Simulation summary

At the r²SCAN level, IrMgY$_{2}$ in P4/mmm shows a DOS(E$_{F}$) of 0.67 per eV per atom. At the r²SCAN level, CoFe$_{5}$Zr$_{6}$ in Immm shows a V/N of 16 Å³/atom.